Computed values

LiIn3GaP3TeS(001) slab in No. 3 by r2SCAN+rVV10 (remark: may be polar) -> surface energy 0.9 J/m2
aluminum bismuth antimonide Al2BiSb in No. 122, (110) surface by r2SCAN+rVV10 -> surface energy 0.7 J/m2
Sr4BiSbTe(010) slab in No. 24, alt. termination by r2SCAN+rVV10 (remark: may be polar) -> surface energy 0.8 J/m2
RbB2AsO6(10-17) slab in No. 148 by r2SCAN meta-GGA -> surface energy 0.7 J/m2